Simulation summary

## gas-phase reaction Li(OEt) → Li(OH) + C2H4
ωB97M(2)//PBE0-D3(BJ) results
remark: not checked against measurements
ΔrH(298 K): 58.3 kJ/mol

## aqueous cleavage of the Si-O bond of SiH(OSiH3)2-OSiH3 (a cluster model of hydrogen silsesquioxane) by acid hydrolysis with H3O⁺, 3 additional explicit water molecules, 1 M etchant, associative pathway, not the lowest path found
ωB97M-V/SMD//B3LYP-D4 results
remark: this method missed its lab check; probably too high, as the hydronium must stay beside the bond
free energy of activation ΔG_act (25 °C, max. rise from reactants or any prior minimum): 92.4 kJ/mol

## clean silicon (001) 2×1 surface under an equibiaxial in-plane strain of −3.0%, reaction SiHCl3(g) → SiHCl2* + Cl* (dissociative adsorption; the two halves go to the two atoms of one dimer) at whichever two nearby dimer atoms give the lowest path (bare Si and bare Si), cell cross-section 2.22 nm² parallel to the surface
r²SCAN+rVV10 results
remark: not checked against measurements
adsorption energy before reaction (negative if bound): -0.41 eV
reaction energy relative to the separated reactants: -2.40 eV

## Ne + Br system (two neutral atoms in free space), state: lowest found, energy reference: free atoms
scalar-relativistic MP2 results
remark: not checked against measurements
pair potential V(r) at r = 1.6 Å: 6.003 eV
pair potential V(r) at r = 1.8 Å: 2.928 eV
pair potential V(r) at r = 2 Å: 1.399 eV
pair potential V(r) at r = 2.2 Å: 0.652 eV
pair potential V(r) at r = 2.4 Å: 0.292 eV
pair potential V(r) at r = 2.6 Å: 0.122 eV